MnGe2 (space group No. 140), (101) face by DFT (r2SCAN) => non-dissociative H2O adsorption energy with the r2SCAN functional -0.50 eV